DFT results

Task: estimate the RPBE result for an Ag monomer on Cu(111) (adsorbed without reacting with the surface) (remark: the same calculation in r2SCAN+rVV10 missed its lab check).
Answer: −E_ads, relative to the free atom (positive for stable adsorption) 1.85 eV

Task: estimate the HSE06+D3(BJ)//r²SCAN+rVV10 result for one W atom adsorbed on clean p(2×2)-reconstructed Si(100) with asymmetric dimers (adsorbed without reacting with the surface) (remark: the same calculation in r2SCAN+rVV10 missed its lab check; may include a change of the surface itself; the program warned about an electronic state).
Answer: −E_ads, relative to the free atom (positive for stable adsorption) 5.35 eV

Q: What does HSE06+D3(BJ)//r²SCAN+rVV10 give for a single Co adatom on monolayer h-BN (adsorbed without reacting with the surface) (remark: the same calculation in r2SCAN+rVV10 missed its lab check)?
A: The −E_ads, relative to the free atom (positive for stable adsorption) is 0.17 eV.

Q: What does DFT-PBEsol give for a single Ni adatom on bare GaAs(110) (including any reaction with the surface) (remark: the same calculation in r2SCAN+rVV10 missed its lab check; an atom lies within the surface; it reacts with the surface, and a lower structure may well be missing)?
A: The −E_ads, relative to the free atom (positive for stable adsorption) is 4.61 eV.

Q: What does rev-vdW-DF2 give for Re_1/α-Al₂O₃(0001) (adatom on the bare support) (adsorbed without reacting with the surface) (remark: the same calculation in r2SCAN+rVV10 missed its lab check)?
A: The −E_ads, relative to the free atom (positive for stable adsorption) is 1.31 eV.

Q: What does r²SCAN+rVV10 give for a Cu monomer on Rh(111) (adsorbed without reacting with the surface) (remark: this method missed its lab check; the slab's magnetism may be an artefact)?
A: The −E_ads, relative to the free atom (positive for stable adsorption) is 3.45 eV.

Task: estimate the DFT-PBEsol result for a single Ru adatom on θ-TaN(0001), with a full layer of NH in the places of the next N (adsorbed without reacting with the surface) (remark: the same calculation in r2SCAN+rVV10 missed its lab check; an idealized termination).
Answer: −E_ads, relative to the free atom (positive for stable adsorption) 3.67 eV

Q: What does rev-vdW-DF2 give for one nickel atom adsorbed on the bare (0001) face of β-phase Si₃N₄ (adsorbed without reacting with the surface) (remark: the same calculation in r2SCAN+rVV10 missed its lab check; the program warned about an electronic state; the surface is metastable, as it has a lower form)?
A: The −E_ads, relative to the free atom (positive for stable adsorption) is 4.53 eV.

Q: What does HSE06+D3(BJ)//r²SCAN+rVV10 give for a single Sn adatom on α-cristobalite SiO2(101) with 4.9 single silanols per nm² (unreacted with the surface) (remark: the same calculation in r2SCAN+rVV10 missed its lab check)?
A: The −E_ads, relative to the free atom (positive for stable adsorption) is 0.79 eV.

Task: estimate the DFT-PBEsol result for a single Co atom adsorbed on clean InP(110) (incl. any reaction with the surface) (remark: the same calculation in r2SCAN+rVV10 missed its lab check; an atom lies within the surface; it reacts with the surface, and a lower structure may well be missing).
Answer: −E_ads, relative to the free atom (positive for stable adsorption) 3.93 eV

Task: estimate the DFT-PBEsol result for one Ta atom adsorbed on clean p(2×2)-reconstructed Ge(100) with asymmetric dimers (incl. any reaction with the surface) (remark: the same calculation in r2SCAN+rVV10 missed its lab check; may include a change of the surface itself; it reacts with the surface, and a lower structure may well be missing).
Answer: −E_ads, relative to the free atom (positive for stable adsorption) 7.31 eV

Q: What does DFT-PBEsol give for a single Ir atom adsorbed on the bare (001) surface of W₂N in the tetragonal β-Mo₂N structure (incl. any reaction with the surface) (remark: the same calculation in r2SCAN+rVV10 missed its lab check; it reacts with the surface, and a lower structure may well be missing; the surface is metastable, as it has a lower form)?
A: The −E_ads, relative to the free atom (positive for stable adsorption) is 8.27 eV.

Task: estimate the DFT-PBEsol result for a single Mo adatom on hydroxylated monoclinic HfO2(-111), with 2.3 terminal OH and 2.3 bridging OH per nm² (adsorbed without reacting with the surface) (remark: the same calculation in r2SCAN+rVV10 missed its lab check).
Answer: −E_ads, relative to the free atom (positive for stable adsorption) 2.00 eV

Task: estimate the DFT-PBEsol result for a single Ni atom adsorbed on clean MgO(100) (adsorbed without reacting with the surface) (remark: the same calculation in r2SCAN+rVV10 missed its lab check).
Answer: −E_ads, relative to the free atom (positive for stable adsorption) 2.09 eV

Q: What does HSE06+D3(BJ)//r²SCAN+rVV10 give for a single W adatom on bare α-MoO3(010) (unreacted with the surface) (remark: the same calculation in r2SCAN+rVV10 missed its lab check; an atom lies within the surface; rests on an intact structure that is metastable against reacting with the surface; the program warned about an electronic state)?
A: The −E_ads, relative to the free atom (positive for stable adsorption) is 7.32 eV.

Q: What does DFT-PBEsol give for a lone nickel adatom on the graphene surface (adsorbed without reacting with the surface) (remark: the same calculation in r2SCAN+rVV10 missed its lab check)?
A: The −E_ads, relative to the free atom (positive for stable adsorption) is 2.09 eV.